Computed values

NbCu2 (space group P6/mmm), (11-20) surface, 6.4 Å film by DFT-HSE06 -> work function 4.68 eV
Hf5S7Se3, As substituting for S (site 6 of 7) in a sheet, 1 in 14 by DFT-HSE06 (remark: doubtful) -> work function 6.41 eV